With r2SCAN, we obtain for Cu5Be2In [P4/mmm] a net magnetic moment μ of 0.00 μB/atom.

Calculations on BiAuW2O8 [C2/c] with r2SCAN yield a net magnetic moment μ of 0.00 μB/atom.

Calculations on Li2HfBr6 [P-31m] with r2SCAN+rVV10 yield a net magnetic moment μ of 0.00 μB/atom.

With r2SCAN, we obtain for BaSnGe3O9 [P-6c2] a net magnetic moment μ of 0.00 μB/atom.

With r2SCAN+rVV10, we obtain for CsScO2 [P63/mmc] a net magnetic moment μ of 0.00 μB/atom.

With r2SCAN, we obtain for Sc3Si5 [P-62m] a net magnetic moment μ of 0.00 μB/atom.

With r2SCAN+rVV10, we obtain for Ge9As [R3m] a net magnetic moment μ of 0.00 μB/atom.

With r2SCAN+rVV10, we obtain for TlBiO2(NO3)2 [P222_1] a net magnetic moment μ of 0.00 μB/atom.